Computed values

With DFT (r2SCAN), we obtain for RuB (ruthenium monoboride) (#109) a formation energy from the elements of -0.28 eV atom⁻¹.
Calculations on C₇H₁₂ (#2) with HSE06+D3 yield a net magnetic moment μ of 0.00 Bohr magnetons per atom.
With DFT (PBEsol), we obtain for Sc4O5 (I4/m) a volume per atom of 11.4 Å^3/atom.
With hybrid DFT (HSE06), we obtain for Na₂Mo₂O₇ (disodium dimolybdate) (#12) a theoretical minimum direct band gap of 5.45 eV, a theoretical band-gap energy (incl. SOC) of 5.28 eV, a theoretical density of 3.22 g/cm^3 and an energy above the convex hull of competing phases of 5 meV/atom. In experiments on Na2Mo2O7 (orthorhombic, Cmce), the density is 3.53 g/cm³.